When 3C-SiC (space group F-43m) doped with 1.5×10²¹ cm⁻³ Te occupying 3.12% of the C sites (neutral dopants in a periodic supercell, undoped r2SCAN lattice parameters, without SOC) is calculated with DFT-r2SCAN (remark: not checked against measurements), the shift on doping of the lowest level into which the valence band edge splits is -0.776 eV, the spectral weight of the lowest level into which the valence band edge splits is 10 %, the shift on doping of the second-lowest level into which the valence band edge splits is 0.052 eV and the spectral weight of the second-lowest level into which the valence band edge splits is 88 %. We ran LAK on r²SCAN geometries on titanium-doped R3m InGaZnO<sub>4</sub> with a dopant concentration of 3.1×10²¹ cm⁻³ (25% of the zinc sites) (ordered uncharged dopants in a crystal with separate gallium and zinc layers, r2SCAN-optimized lattice of the undoped material, spin-orbit effects ignored) (remark: not checked against measurements; dopant states pin the Fermi level, so the carrier count is an estimate; the valence band edge is ill-defined) and found that its shift on doping of the lowest level into which the valence band edge splits (majority spin) is -1.982 eV, its spectral weight of the lowest level into which the valence band edge splits (majority spin) is 7 %, its shift on doping of the second-lowest level into which the valence band edge splits (majority spin) is -1.033 eV, its spectral weight of the second-lowest level into which the valence band edge splits (majority spin) is 9 %, its shift on doping of the third-lowest level into which the valence band edge splits (majority spin) is -0.909 eV and its spectral weight of the third-lowest level into which the valence band edge splits (majority spin) is 12 %. When 4H-SiC (P63mc) with Al on 2.78% of the Si sites (1.3×10²¹ cm⁻³) (periodic array of neutral dopants, site beside 4 C (hexagonal), at the undoped r2SCAN lattice, site symmetry 3m, no spin-orbit coupling) is calculated with DFT-r2SCAN (remark: not checked against measurements; another form is close in energy, and other methods may prefer it), the shift on doping of the lowest level into which the valence band edge splits is -0.407 eV, the spectral weight of the lowest level into which the valence band edge splits is 10 %, the shift on doping of the second-lowest level into which the valence band edge splits is 0.105 eV and the spectral weight of the second-lowest level into which the valence band edge splits is 89 %. When 3C-SiC (F-43m) with B on 0.926% of the C sites (4.5×10²⁰ cm⁻³) (periodic array of neutral dopants, at the undoped r2SCAN lattice, no spin-orbit coupling) is calculated with TASK on r²SCAN geometries (remark: not checked against measurements; its carriers are neither clearly free nor bound; the valence band edge is ill-defined), the shift on doping of the lowest level into which the valence band edge splits (minority spin) is -0.129 eV, the spectral weight of the lowest level into which the valence band edge splits (minority spin) is 50 %, the shift on doping of the second-lowest level into which the valence band edge splits (minority spin) is 0.246 eV and the spectral weight of the second-lowest level into which the valence band edge splits (minority spin) is 48 %.